formula	space group	theory	energy relative to the composition-weighted average of LaN and LaAs in their Fm3̄m forms [meV atom⁻¹]
tetragonal AsLa₂N	P4/mmm	MACE-MPA-0 (machine-learned potential)	360.2